Simulation summary

r2SCAN gives orthorhombic Eu3Hf3Sb4 (Pmma, #51) (remark: the magnetic order is undecided) a magnetic moment per atom of 0.00 μB/atom.

r2SCAN gives cubic Ba2PbWO6 (Fm-3m, #225) a magnetic moment per atom of 0.00 μB/atom.

r2SCAN+rVV10 predicts that Bi2TeSe5 (P-3) has a magnetic moment per atom of 0.00 μB/atom.

r2SCAN predicts that monoclinic Li2Hf4V3N9 (C2/m, #12) has a magnetic moment per atom of 0.00 μB/atom.

r2SCAN+U predicts that monoclinic Ca4Ru3VO14 (C2, #5) has a magnetic moment per atom of 0.00 μB/atom.

r2SCAN predicts that monoclinic TaCo4Ge4 (P21, #4) has a magnetic moment per atom of 0.01 μB/atom.

r2SCAN+U gives monoclinic CuRuO2 (P21/m, #11) a magnetic moment per atom of 0.00 μB/atom.

r2SCAN gives tetragonal NbFe2Au7 (P4/mmm, #123) a magnetic moment per atom of 0.00 μB/atom.

r2SCAN gives tetragonal Mn2PdGa (P4/nmm, #129) a magnetic moment per atom of 0.00 μB/atom.

HSE06 predicts that monoclinic Li2MnSiO4 (Pc, #7) has a magnetic moment per atom of 0.00 μB/atom.

r2SCAN+U predicts that monoclinic CaLaMnTaO6 (P21, #4) has a magnetic moment per atom of 0.00 μB/atom.

r2SCAN gives rhombohedral Zn2TiMoN4 (R3m, #160) a magnetic moment per atom of 0.00 μB/atom.

r2SCAN predicts that hexagonal LiF (P63/mmc, #194) has a magnetic moment per atom of 0.00 μB/atom.

r2SCAN predicts that orthorhombic WGe2 (Pnma, #62) has a magnetic moment per atom of 0.00 μB/atom.

r2SCAN+U predicts that tetragonal K4AgCuGeF12 (I41md, #109) has a magnetic moment per atom of 0.00 μB/atom.

r2SCAN gives triclinic Sr3Fe3N5 (P-1, #2) a magnetic moment per atom of 0.00 μB/atom.

r2SCAN gives MgCoS2 (I-42d) a magnetic moment per atom of 0.00 μB/atom.

r2SCAN+rVV10 predicts that orthorhombic Mg2HfAs (Pmm2, #25) has a magnetic moment per atom of 0.00 μB/atom.

r2SCAN predicts that orthorhombic ZrTi2Ni3As (Pmmn, #59) has a magnetic moment per atom of 0.00 μB/atom.

r2SCAN+U predicts that hexagonal Zn6FeRhO9 (P63/mmc, #194) has a magnetic moment per atom of 0.00 μB/atom.

r2SCAN+rVV10 predicts that trigonal FeInIrS5 (P3m1, #156) has a magnetic moment per atom of 0.00 μB/atom.

r2SCAN predicts that SrAl3B (Pmmm) has a magnetic moment per atom of 0.00 μB/atom.

r2SCAN predicts that orthorhombic VRh2 (Immm, #71) has a magnetic moment per atom of 0.00 μB/atom.

r2SCAN predicts that orthorhombic TaOsIr (Imm2, #44) (remark: the magnetic order is undecided) has a magnetic moment per atom of 0.06 μB/atom.